Si dangling bond back-bonded to three O atoms near the interface of SiO₂ on Si₀.₇₅Ge₀.₂₅(110) strained to Si, 4.3 Å into the amorphous SiO2 from interface 2, total charge 0, reaction: Si-F + H2O → Si-OH + HF by HISS (remark: one path at one site in one model; not checked against measurements) -> E_TS − E_IS 1.39 eV, activation energy for the reverse reaction, E_a,r 0.84 eV, ΔE = E_final − E_initial 0.55 eV